Compound, Space group, Case, Functional, Remark, Result
HfO₂, Pca2₁, "pair made of Hf-site Si and a native O interstitial, charge +1, spin 1/2, about C1 symmetry, nucleus: O with 3 Hf at 1.99 to 2.07 Å, 2.38 Å from the atom with the most spin", DD-PBE0 on HSE06 geometries, the electron may be partly the host's own, isotropic ¹⁷O hyperfine constant A_iso -7.54 MHz; ¹⁷O anisotropic HFCC A_aniso (A∥ = A_iso + 2A_aniso) -6.23 MHz; ¹⁷O quadrupole coupling constant -1.13 MHz; site spin magnetisation (Voronoi-cell integration) 0.035 electrons
Al₃Ti, I4/mmm, "vacancy-mediated Rh diffusion, starting from Rh_Al + V_Al, lowest-energy pair with Rh moved to the Ti site", PBEsol on r2SCAN geometries, not checked against measurements; activation energies built on it missed their lab check, "activation energy for migration within the (001) plane 1.38 eV; Em (3D), upper bound 1.99 eV; peak energy of the highest impurity–vacancy exchange step, measured from the most strongly bound impurity–vacancy pair 1.38 eV"
zinc-blende InP, F-43m, "S on P's site next to a vacancy of P, charge +1, spin 1/2, about C1 symmetry, nucleus: P with 4 In at 2.54 to 2.56 Å, 2.56 Å from the atom with the most spin", DD-PBE0 on HSE06 geometries, this charge is never the stable one, site spin magnetisation (Voronoi-cell integration) 0.076 electrons
gaseous GeF2Br, -, name: bromodifluorogermyl radical, binary-encounter-Bethe (BEB) theory on Hartree-Fock orbitals with an ωB97M-V threshold, this method missed its lab check, peak electron-impact total ionization cross section (TICS) 7.92 Å²
4H-SiC, -, "Si-site Sb, polytype: 4H, site: Si (hexagonal), charge: +1 e", HSE06 (partly with r2SCAN force constants) + T-matrix, "not checked against measurements; the defect's scattering is probably a little low; a charged defect's resonance can depend on the cell's size; from a small supercell, whose images affect the defect strongly", "lowest resonance frequency of phonon scattering from scattering phase shifts, sharp and broad resonances alike 5.1 THz"
HfSiO₄, I4₁/amd, "pair made of Si-site Al and O-site N, charge +1, spin 1/2, about C1 symmetry, nucleus: Al with 3 O at 1.69 to 1.71 Å and 1 N at 1.94 Å, part of the defect, 1.94 Å from the atom with the most spin", HSE06 hybrid DFT, this charge is never the stable one; the isotropic part lacks core polarization, a_iso(²⁷Al) -19.9 MHz; ²⁷Al anisotropic hyperfine constant b (A∥ = a + 2b) 0.57 MHz
the gas-phase oxidative addition Rh(hfac)(CO)2 + HCl → RhH(hfac)Cl(CO)2, -, hfac: hexafluoroacetylacetonate, ωB97X-D3(BJ), -, product Cl-H distance for the bond that was broken 2.70 Å; Mayer's bond order for the ruptured chlorine-hydrogen bond in the reaction product 0.02; length of the newly formed Rh–Cl bond in the product 2.30 Å; Mayer bond order (MBO) of the newly formed Rh–Cl bond in the product 0.90; length of the newly formed Rh–H bond in the product 1.52 Å; Mayer bond order (MBO) of the newly formed Rh–H bond in the product 0.90
Cu, Fm-3m, "Rh_Cu + H_i defect complex, separated by 1.67 Å, 3 host atoms adjacent to both, 3 Cu around H, 108-site supercell", RPBE on rescaled r2SCAN geometries, not checked against measurements, pair binding energy (positive when binding is favorable) 0.077 eV
α-cristobalite SiO₂(101) surface with a single-silanol density of 4.9 nm⁻², -, "reaction O-H* + Co(MeCp)2 → O-Co(MeCp)* + MeCpH (first ligand exchange), A = 1.63 nm² per surface cell", r2SCAN+rVV10, -, "ZPE contribution to the surface reaction barrier Ea, referenced to the adsorbed reactant 0.01 eV; zero-point energy correction to the transition-state energy relative to the separated reactants 0.04 eV; ZPE contribution to the adsorption energy of the precursor state before reaction 0.03 eV"
gaseous GeH3(NH2), -, name: aminogermane, G0W0@ωB97X-D3(BJ)//ωB97X-D3(BJ), -, "electron binding energy of occupied level 1, numbered downward from the highest with degenerate levels taken together 10.0 eV; electron binding energy of occupied level 2, numbered downward from the highest with degenerate levels taken together 12.4 eV; electron binding energy of occupied level 3, numbered downward from the highest with degenerate levels taken together 12.5 eV; electron binding energy of occupied level 4, numbered downward from the highest with degenerate levels taken together 13.6 eV; electron binding energy of occupied level 5, numbered downward from the highest with degenerate levels taken together 16.6 eV; electron binding energy of occupied level 6, numbered downward from the highest with degenerate levels taken together 18.7 eV"
O interstitial near the Si(110) interface with SiO₂, -, "4.8 Å inside a-SiO₂ from interface 1, Si coordination number 2 (q = 0) and 2 (q = -2)", HISS, one site in one model; the defect moves or rebonds away from this site; not converged with the cell's size; its depth differs with its charge; the same calculation in HSE06 missed its lab check, "ε(0/-2) − E_VBM, Si 0.34 eV"
NbC, Fm-3m, "tensile loading in the [110] direction, uniaxial stress state", RPBE, -, true stress in tension at 1% strain 4.44 GPa; true stress in tension at 2.5% strain 10.8 GPa; true stress in tension at 5% strain 19.8 GPa; true stress in tension at 7.5% strain 27.6 GPa